Computed values

1. α-cristobalite SiO2(101) with 4.9 single silanols per nm², reaction O-Hf(NEtMe)3* + NH3 → O-Hf(NH2)(NEtMe)2* + HNEtMe (co-reactant's ligand exchange; following O-H* + Hf(NEtMe)4 → O-Hf(NEtMe)3* + HNEtMe; the grafted Hf is bonded to one O and one OH of the surface), 1.63 nm² cell: RPBE//r2SCAN+rVV10 (remark: not checked against measurements) reactant adsorption energy (negative if bound) -0.28 eV, reaction energy from separated reactants to separated products, best site found -0.64 eV
2. otherwise hydrogen-terminated Si(001) 2x1 surface, reaction SiH3CH3(g) → SiH3* + CH3* (dissociative adsorption) at neighbouring atoms of two dimers in one row (bare Ge and bare Ge), lateral cell area of 2.36 nm²: RPBE//r2SCAN+rVV10 (remark: not checked against measurements) reactant adsorption energy (negative if bound) 0.08 eV, energy of the product relative to the separated reactants -1.29 eV
3. Si(100)-(2×1) passivated with one Cl per dimer atom (two per dimer), etch step (*Ge)2SiCl2 + HCl(g) → (*Ge)SiCl3 + *GeH (HCl breaking the Si-Ge back bond; once the site has reacted with 1 Cl2; Ge in place of three of the site's Si neighbours), A = 1.18 nm² per surface cell: RPBE//r2SCAN+rVV10 (remark: not checked against measurements; includes the strain of a crowded layer) reactant adsorption energy before reaction (negative means binding) 0.08 eV, E(product) − E(separated reactants) 0.62 eV, E$_{rxn}$ at the lowest-energy site found, separated reactants → product -0.08 eV
4. β-phase Si$_3$N$_4$(0001) with surface group densities of 6.0 nm⁻² (NH$_2$) and 6.0 nm⁻² (NH), reaction N-H* + W(NtBu)2(NMe2)2 → N-W(NtBu)2(NMe2)* + HNMe2 (first ligand exchange), lateral cell area of 1.50 nm²: HSE06-D3(BJ)//r2SCAN+rVV10 (remark: not checked against measurements) reactant adsorption energy (negative if bound) -0.91 eV, reaction energy ΔE, separated reactants → separated products -0.82 eV, reaction energy from separated reactants to separated products, best site found -0.93 eV, reaction energy ΔE, separated reactants → adsorbed products (before desorption) -0.70 eV, product desorption energy -0.12 eV
5. mixed OH- and H-terminated Ge(100)-(2×1), one of each on every dimer, OH all on one side of the dimer row, reaction O-H* + AlCl3 → O-AlCl2* + HCl (first ligand exchange), lateral cell area of 1.28 nm²: r2SCAN+rVV10 (remark: not checked against measurements) reactant adsorption energy (negative if bound) -2.37 eV, reaction energy ΔE, separated reactants → separated products -1.25 eV, reaction energy ΔE, separated reactants → adsorbed products (before desorption) -1.51 eV, product desorption energy 0.26 eV
6. H-covered Si(001)-2×1, with one C atom just under the site, reaction PH3(g) + H* → PH2* + H2(g) (exchange with a surface group; the two bonds swap partners) at a surface Si atom, 2.36 nm² cell: r2SCAN+rVV10 (remark: not checked against measurements) reactant adsorption energy (negative if bound) -0.20 eV, reaction energy ΔE, separated reactants → separated products -0.23 eV, reaction energy ΔE, separated reactants → adsorbed products (before desorption) -0.26 eV, product desorption energy 0.02 eV
7. clean alpha-Al$_2$O$_3$ (0001), reaction AlCl3 → AlCl2* + Cl* (dissociative adsorption), lateral cell area of 1.37 nm²: HSE06-D3(BJ)//r2SCAN+rVV10 (remark: not checked against measurements) reactant adsorption energy (negative if bound) -5.88 eV
8. Ru(0001) surface, no adsorbates or surface termination groups, reaction TiCl4 → TiCl3* + Cl* (dissociative adsorption), lateral cell area of 1.01 nm²: RPBE//r2SCAN+rVV10 (remark: not checked against measurements) reactant adsorption energy (negative if bound) -0.90 eV
9. bixbyite-structure In$_2$O$_3$(111) surface hydroxylated with 3.4 bridge-bonded OH per nm², reaction O-H* + InMe3 → O-InMe2* + CH4 (first ligand exchange), lateral cell area of 1.78 nm²: ωB97M-V//r2SCAN+rVV10 (remark: not checked against measurements) reactant adsorption energy (negative if bound) -1.56 eV, reaction energy ΔE, separated reactants → separated products -1.19 eV, reaction energy from separated reactants to separated products, best site found -2.01 eV, reaction energy ΔE, separated reactants → adsorbed products (before desorption) -1.48 eV, product desorption energy 0.30 eV
10. hydroxylated HfO$_2$ (monoclinic) ($\bar{1}$11), 2.3 terminal + 2.3 bridging OH/nm^2, reaction (O)2HfCl2* + H2O → (O)2HfCl(OH)* + HCl (co-reactant's ligand exchange; following O-H* + HfCl4 → O-HfCl3* + HCl and then O-H* + O-HfCl3* → (O)2HfCl2* + HCl; the grafted Hf is bonded to two O of the surface), lateral cell area of 1.31 nm²: r2SCAN+rVV10 (remark: not checked against measurements; the reference surface relaxed to a lower form) reactant adsorption energy (negative if bound) -1.60 eV, reaction energy ΔE, separated reactants → separated products 0.44 eV, reaction energy from separated reactants to separated products, best site found 0.35 eV, reaction energy ΔE, separated reactants → adsorbed products (before desorption) 0.33 eV, product desorption energy 0.12 eV